Computed values

TaGeAs [No. 129] was studied in DFT (PBEsol), where its elastic shear modulus equals 101 GPa and its E-modulus equals 252 GPa.
barium zinc germanate [No. 173] was studied in r2SCAN+rVV10 (remark: without LO-TO splitting), where its highest-frequency Γ mode without LO–TO splitting equals 810 cm-1.
C14H3F4 [P-6] (compare: mixture) was studied in DFT-LDA, where its V_LDA equals 9.39 A^3/atom and its LDA-calculated formation enthalpy ΔHf at 0 K equals -0.587 eV atom⁻¹.
Within DFT (PBEsol), NaCa2C6S2 [R3m] is found to have a bulk modulus B of 81 GPa.
Within r2SCAN, for the best-conducting or the mean polarisation, Al4Pd2Li [No. 166] is found to have a first plasmon energy Ep (best-conducting or mean polarisation) of 2.38 eV.
lithium tetraselenophosphate(010) [No. 31] was studied in r2SCAN+rVV10, where its γ_surf equals 0.3 J m⁻².
Within DFT (r2SCAN), ScZrFe4 [F-43m] is found to have a ρ of 6.76 g/cc, an energy relative to competing phases of -11 meV/atom, an E_coh of 4.94 eV atom⁻¹ and a N(EF) of 0.34 per eV per atom.
Within DFT (r2SCAN), Bi7Pt10O24 [P1] is found to have a bulk modulus B of 129 GPa.
Within hybrid DFT (HSE06), Cs2In2O3 [R32] is found to have a computed min. direct gap of 2.33 eV.
Ni2FeMnB3(101) [No. 62] was studied in DFT (r2SCAN), where its γ_surf equals 2.5 J m⁻².
thallium(I) selenite [No. 164] was studied in r2SCAN+rVV10, where its ρ equals 7.32 g/cc and its E_coh equals 3.55 eV atom⁻¹.
ZrZnTe [No. 129] was studied in r2SCAN+rVV10, where its elastic shear modulus equals 21 GPa and its E-modulus equals 58 GPa.